Calculated properties

crystal  system  functional  remark  reaction barrier with respect to the adsorbed reactant [eV]
Ge(100)-(2×1), with one H on each dimer atom  etch step I(g) → I (on its neighbour Ge), with the surface's Ge-Ge (the named bond) parted, and Ge-H formed (the first reaction of I• near the Ge-Ge dimer bond of (*Ge)2(*GeH)GeI), 1.28 nm² cell  RPBE//r2SCAN+rVV10  r2SCAN+rVV10 missed its lab check on barriers; a barrierless path may exist; another bond may react more easily; semilocal DFT tends to lower or remove radicals' barriers  0.22